compound & space group & theory & calculated VBM–CBM gap [eV] \\
\hline
PdAu$_2$In & No. 216 & HSE06 hybrid DFT & 0.0 \\